First-principles data

Crystal; Space group; Case; Functional; Remark; Result
C54-type TiSi2(001), clean and reconstructed, after F adsorption at 30.6 nm⁻²; -; reaction 1/2 F2(g) → F(surface), surface area of 1.57 nm² per cell; rev-vdW-DF2//r²SCAN+rVV10; "not checked against measurements; a rebuilt layer, which a real surface needn't reach"; "mean differential reaction energy over the range from zero to this coverage -3.99 eV; mean reaction energy between 23.0 nm⁻² and this coverage -3.84 eV"
hexagonal La2O3; P-3m1; Al on La's site next to Zr on La's site, charge +1, C1 but nearly Cs symmetry, local vibrational mode: the 3rd highest of 4 found about its light atoms; PBEsol at r²SCAN's lattice; its lab check passed, but had no case like this; harmonic wavenumber ν̃ 623 cm-1
MgZnSe2; P-4m2; Sc on Mg's site, an ordered alloy, with the pure elements as reservoirs; rev-vdW-DF2 with HSE06 band edges; not checked against measurements; "defect formation energy E^f for a mid-gap Fermi level -0.59 eV; equilibrium charge state for a mid-gap Fermi level 1 e"
zinc-blende InP; F-43m; O(P)–Si(In) pair, charge +1, spin 1/2, about Cs symmetry, nucleus: P with 4 In at 2.54 to 2.57 Å, 2.54 Å from the atom with the most spin, mean of 2 alike; r²SCAN on HSE06 geometries; this charge is never the stable one; spin density integrated over the atom's Voronoi cell 0.053 electrons
the aqueous cleavage of the Si-C bond of Si(OH)3-C6H5 (a cluster model of a low-k film, as made or after a plasma) by OH⁻; -; 3 further explicit waters, etchant at 1 mol/L, associative path; ωB97M-V/C-PCM//B3LYP-D4; "this method missed its lab check; the change with temperature is unreliable; B3LYP-D4 and ωB97M-V disagree, so the saddle may be misplaced"; log10 k (Eyring, per bond, k in s⁻¹, 80 °C, 1 M etchant) -3.7
hydrogenated amorphous silicon carbide (SiC:H) with 42% H (modelled as Si40C44H60); -; reaction Si-C + HCl → Si-Cl + H-C of one molecule with one Si-C bond, at one 1.92 Å bond picked as typical, with the attacked Si bonded to 4 C, and the leaving C to 2 H and 2 Si at angles of 103°, 109° and 120° to the bond; r²SCAN+rVV10; "not checked against measurements; the glass is a bond-switching model"; E(pre-reaction complex) − E(empty glass) − E(free molecule) 2.38 eV
interstitial H near the Al2O3/Ge(001) interface; -; 1.8 Å into the amorphous Al2O3 from interface 1, the upper (001) face of Ge against Al2O3, bonded to 1 O at charge +1, bonded to 1 O at charge -1; r2SCAN; "one site in one model; shallow levels aren't counted"; equilibrium charge state for any Fermi level position in the Ge gap 1 e
bare monoclinic HfO2(001); -; "surface O atom (bonded to 2 Hf, and to Ti of the adsorbate; 0.3 Å below the adsorbate-free surface's top heavy atom) beside intact adsorbed TiCl4, coverage 0.95 per nm²"; r²SCAN ΔSCF on r²SCAN+rVV10 geometries; "its lab check passed, but had no case like this; the surface is metastable, as it has a lower form; at best metastable, as a reacted form is lower"; "EB(O 1s) (adsorbate-free surface E_vac = 0, calibrated to one experimental line) 536.65 eV; oxygen 1s core-electron binding energy shift (ΔCEBE) from the same level in the substrate 0.61 eV; O 1s initial-state shift vs. the substrate line 0.83 eV; final-state contribution to the O 1s core-level shift relative to the substrate peak -0.22 eV"
amorphous In-Ga-Zn oxide (In:Ga:Zn = 1:4:1); -; "O atom (bonded to 1 In, 1 Ga and 1 Zn; 3.40 Å from the defect) at interstitial H (charge -1; as H on metal; nearest metals In at 1.9 Å, Ga at 1.9 Å, Zn at 2.6 Å, Ga at 2.8 Å and Zn at 3.1 Å)"; r2SCAN; "such values missed their lab check; a learned potential made the glass; usually not the lowest form at this charge; includes a lasting rearrangement of the glass"; "nuclear quadrupole coupling constant C_Q of ¹⁷O 5.67 MHz; quadrupolar asymmetry 0.27"
gas-phase ligand exchange between AlF3 and GeH4 to form AlHF2 and GeH3F; -; -; collision-limit rate theory on PBE0-D3(BJ)//ωB97X-D3(BJ); "not checked against measurements; no saddle was found, and the real rate may be far lower"; "log10 of an upper bound on the high-pressure-limit rate coefficient in cm³ molecule⁻¹ s⁻¹ at 100 °C -23.7; log10 of an upper bound on the high-pressure-limit rate coefficient in cm³ molecule⁻¹ s⁻¹ at 200 °C -20.4; log10 of an upper bound on the high-pressure-limit rate coefficient in cm³ molecule⁻¹ s⁻¹ at 300 °C -18.2; log10 of an upper bound on the high-pressure-limit rate coefficient in cm³ molecule⁻¹ s⁻¹ at 400 °C -16.7"
hydroxylated β-Ga2O3(010), with 5.8 terminal OH and 5.8 bridging OH per nm²; -; reaction OH* + AcOH → OAc* + H2O (surface group's replacement), 1.37 nm² cell; ωB97M-V//r²SCAN+rVV10; not checked against measurements; "pre-reaction adsorption energy, negative when bound -1.28 eV; ΔE_rxn from the separated reactants to the separated products -0.68 eV; E_rxn with the gaseous product still adsorbed, relative to the separated reactants -1.28 eV; desorption energy of the volatile product 0.60 eV"
diamond cubic Si; Fd-3m; Zn on Si's site next to interstitial Co, charge 0, spin 1/2, about Cs symmetry, nucleus: Co with 1 Zn at 2.40 Å and 9 Si at 2.46 to 2.84 Å, part of the defect and with the most spin; HSE06; "transition-metal guests' couplings missed their lab check; the ground state is unsure; may be spin-contaminated; the orbital term is left out, and may be large"; "one-third of the trace of the ⁵⁹Co hyperfine tensor -191 MHz; b(⁵⁹Co) (defined by A∥ = a + 2b) -22.9 MHz"
amorphous In-Ga-Zn-O (In:Ga:Zn = 2:1:1); -; In atom (bonded to 6 O at 2.08 to 2.33 Å), pristine structure from quench run 8; r2SCAN; "such values missed their lab check, which had only other elements; a learned potential made the glass; the sign means little, as η is near 1"; "nuclear quadrupole interaction constant C_Q(¹¹⁵In) -165 MHz; quadrupolar asymmetry 0.99"
adsorbate-free Pt(111); -; "surface Pt atom (bonded to 9 Pt, and to C and W of the adsorbate; 0.2 Å above the adsorbate-free surface's top heavy atom) beside the adsorbed product of the step W(CO)5* → W(CO)4* + CO* (earlier: W(CO)6 dissociates at its bond to CO), coverage 0.94 × 10¹⁴ cm⁻²"; r²SCAN+rVV10; "the program warned about the relaxation's electronic state; the product may have lower forms"; "shortest Pt–Pt bond 2.79 Å; length of the longest platinum–platinum bond 2.93 Å; r(Pt_surf–C_ads) 2.09 Å; r(Pt_surf–W_ads) 3.38 Å"
4H-SiC; -; sulfur replacing carbon paired with vanadium replacing silicon, 4H polytype, charge +1, C3v symmetry, atom: the defect's S, with 3 Si and 1 V as neighbours; HSE06 at r²SCAN's lattice; -; Einstein wavenumber ν̃_E in the stiffest direction with the remaining atoms held fixed 408 cm-1
Sr5Ti4O13:Pb (Ruddlesden-Popper structure, 4 Pb in place of Sr per 2 f.u.); -; most stable configuration found, cell and ions fully relaxed, P-1 symmetry; HSE06 on r²SCAN+rVV10 geometries; not checked against measurements; calculated band-gap energy 3.14 eV
2-atom Au nanocluster on β-Si3N4(10-10) whose surface holds 4.5 NH2 and 4.5 NH per nm²; -; most stable configuration found, no reaction with the surface; HSE06+D3(BJ)//r²SCAN+rVV10; "the same calculation in r2SCAN+rVV10 missed its lab check; may include a change of the surface itself"; "cluster binding energy per atom vs. separated adatoms on the surface (positive = bound) 1.29 eV; reaction energy for cluster(N) → cluster(N−1) + isolated adatom, all adsorbed 2.59 eV; cohesive energy per atom of the adsorbed cluster, including its bonding to the surface, vs. free atoms (positive = bound) 2.45 eV"
chlorine transfer from cyclo[C(CH2CH3)(SiCl2)CHCHCHCH]* to the Ni/Si-terminated NiSi(010) surface (axes b < a < c), giving cyclo[C(CH2CH3)(SiCl)CHCHCHCH]* + Cl*; -; -; r²SCAN+rVV10//rev-vdW-DF2; "the same calculation in rev-vdW-DF2 missed its lab check; the saddle has no imaginary mode on a rigid slab"; forward activation barrier from the adsorbed reactant 0.36 eV
an extra Rh atom in densified amorphous SiO2; -; mean over cells' lowest sites; HSE06 on r²SCAN geometries; "not checked against measurements; the glass is a bond-switching model"; "trap level Et − Ev (2+/+) 1.88 eV; trap level Et − Ev (+/0) 4.53 eV; trap level Et − Ev (0/-) 5.55 eV"
gas-phase dissociation BCl2(hfac)⁺ → BCl2 + hfac⁺ (rearranged); -; hfac: hexafluoroacetylacetonato; ωB97M-V//ωB97X-D3(BJ); not checked against measurements; dissociation energy (T = 0 K) 5.47 eV
(101) face of α-cristobalite (SiO2) bearing 4.9 single silanols (≡Si–OH) per square nanometre; -; "reaction O-SiH3* + glycol → O-SiH2(OCH2CH2OH)* + H2 (co-reactant's ligand exchange; following O-H* + SiH3(NiPr2) → O-SiH3* + HNiPr2; the grafted Si is bonded to one O of the surface), in-plane supercell area of 1.63 nm²"; r²SCAN+rVV10; charges from the smooth valence density; net charge on the reacting Si atom from Bader analysis of the transition state 2.90 e
amorphous In-Ga-Zn-O (In:Ga:Zn = 3:2:1); -; "O atom (bonded to 2 In, 1 Ga and 1 Zn; 3.35 Å from the defect) at an O vacancy holding one H (charge -1; as H on metal; the missing O was bonded to 2 In, 1 Ga and 1 Zn; nearest metals Ga at 1.9 Å, Zn at 2.1 Å, In at 2.2 Å, In at 2.4 Å and In at 3.6 Å)"; LAK on r²SCAN geometries; "such values missed their lab check; a learned potential made the glass; it may ionize in a larger cell; metals trap two of the electrons, and in HSE06 such forms are almost never as stable as charge +1"; nuclear quadrupole coupling constant C_Q of ¹⁷O 1.41 MHz
monoclinic ZrO2; P2_1/c; Mg(Zr)–Ta(Zr) pair, charge -2, spin 1/2, about C1 symmetry, nucleus: Ta with 7 O at 2.00 to 2.25 Å, part of the defect and with the most spin; DD-PBE0 on HSE06 geometries; -; spin density integrated over the atom's Voronoi cell 0.622 electrons
amorphous InGaZnO4 with a low mass density of 5.53 g cm⁻³; -; "O atom (bonded to 3 In; 3.17 Å from the defect) at an O vacancy with one H 2.7 Å away (charge -1; as H on metal; the missing O was bonded to 2 In and 1 Zn; the metals nearest to the vacant site are Zn at 1.7 Å, In at 1.7 Å, In at 2.3 Å, Zn at 3.2 Å and In at 3.3 Å)"; r2SCAN; "not checked against measurements; a learned potential made the glass; metals trap two of the electrons, and in HSE06 such forms are almost never as stable as charge +1; without the cell's charged background, about 0.2 eV higher per unit of positive charge; with the core hole its sign may differ"; "initial-state ΔBE(O 1s) vs. the O mean in the defect-free film -0.82 eV; initial-state O 1s core-level binding energy shift relative to the same atom in the defect-free structure -0.23 eV"
MgZn7Se8; F-43m; point defect Zr(Zn), ordered alloy, Wyckoff position 4b coordinated by 4 Se atoms at 2.47 Å on average, in the growth limit that minimizes the defect formation energy, with Zr and Zn chemical potentials of -1.49 and -0.04 eV referenced to the pure elements; r²SCAN with HSE06 band edges; not checked against measurements; "formation energy E_f of the defect with charge +2 for a Fermi level at the top of the valence band -1.20 eV; formation energy E_f of the defect with charge +1 for a Fermi level at the top of the valence band 0.23 eV; formation energy E_f of the defect with charge 0 for a Fermi level at the top of the valence band 2.43 eV; defect formation energy E^f for a mid-gap Fermi level 1.29 eV"
amorphous indium-zinc oxide (1:2 In:Zn); -; "O atom (neighbours Zn at 1.99 Å (which has 4 O), Zn at 2.01 Å (4 O), Zn at 2.05 Å (4 O), In at 2.17 Å (5 O); 2.59 Å from the defect) at an O vacancy (charge +2; the missing O was bonded to 1 In and 3 Zn; nearest metals Zn at 1.9 Å, Zn at 2.3 Å, In at 2.3 Å, Zn at 2.6 Å and Zn at 2.9 Å), broadened by 1 eV, energy scale aligned to the experimental peak of ZnO"; LAK with a full core hole on r²SCAN geometries; "not checked against measurements; a learned potential made the glass"; "O K-edge σ_abs at peak 1 of 2 1.15 Mb; cross section at the 2nd of 2 maxima in the O K-edge NEXAFS 0.41 Mb"
N at the Σ13 (510)[001] symmetric tilt grain boundary in bcc W; -; interstitial, 3.91 solute atoms per nm²; r²SCAN + Landauer transport; "this method missed its lab check on pure metals' clean boundaries; the solute changed the boundary's structure; may not be converged"; "impurity-induced excess boundary resistance (resistance × area) 0.674 fΩ m²; ASR (area-specific resistance) 1.46 fΩ m²; mean reflection coefficient for electrons 56.2 %; area-normalized Landauer conductance 0.3847 ×10¹⁵ S/m²"
Ir(PF3)4 adsorbed on Ir(111) precovered with 5.0 P per nm²; -; 1.61 nm² cell; rev-vdW-DF2; "this method missed its lab check on clean surfaces; an adsorbed state may be short-lived; the clean surface was searched harder than the layer"; change in adsorbate binding energy from the clean surface (positive = weakened, negative = strengthened) 0.67 eV
GaAs(110) with one OH on each top Ga and one H on each top As; -; recoil ejection of Ga(OH) from the surface, 6.641 eV of recoil energy imparted along the outward normal to the entire Ga(OH) moiety, attached via 3 Ga–As bonds with its Ga lying 1.94 Å beneath the topmost atom, 1.35 nm² simulation cell, 0 K, single run; r²SCAN molecular dynamics; may be off, as the trajectory didn't conserve energy well; "potential energy gain after 13.3 fs 0.57 eV; potential energy gain after 28.3 fs 1.60 eV; potential energy gain after 44.8 fs 2.63 eV; potential energy gain after 62.8 fs 3.34 eV; potential energy gain after 86.8 fs 4.07 eV; potential energy gain after 118.3 fs 4.83 eV"
HfZrO4; Pc; La(Hf)–Si(Hf) pair, polar orthorhombic phase, Hf and Zr in alternate (001) planes, charge 0, spin 1/2, about C1 symmetry, nucleus: La with 8 O at 2.32 to 2.91 Å, part of the defect, 4.56 Å from the atom with the most spin; DD-PBE0 on HSE06 geometries; "a lower, rearranged state exists; the isotropic part lacks core polarization"; "¹³⁹La Fermi contact hyperfine coupling 29.3 MHz; axial component T of the ¹³⁹La A-tensor (A∥ = a_iso + 2T) 9.15 MHz"
the reaction SiH3Cl* → SiH2Cl* + H* on Ni-terminated δ-Ni2Si(100) (axes b < a < c) precovered with 5.7 Cl per nm²; -; 1.05 nm² cell; optB88-vdW//rev-vdW-DF2; "the same calculation in rev-vdW-DF2 missed its lab check on clean surfaces' barriers; the barrier may be too high, as the path starts above the reactants' lowest state"; "reverse Ea relative to isolated adsorbed products 0.62 eV; TS energy vs. gas-phase reactant -0.94 eV; transition-state energy relative to that on the clean surface, both referenced to the gas phase 0.71 eV"
zero-bias junction of FE Hf0.5Zr0.5O2(001) (Pca2_1) with Ti-terminated TiN(111) on both sides; -; 8 cation planes thick, ordered alloy, rock-salt TiN strained to fit the film, abrupt single-domain model, polarization counted from cubic fluorite, with Ta in place of all the outermost cations and 1/2 O added for each outermost cation at its top interface, polarized away from the top interface; LDA on r²SCAN+rVV10 geometries; "not checked against measurements; the film became distorted at an interface"; internal electric field along the film normal (positive along the polarization) -4.9 MV/cm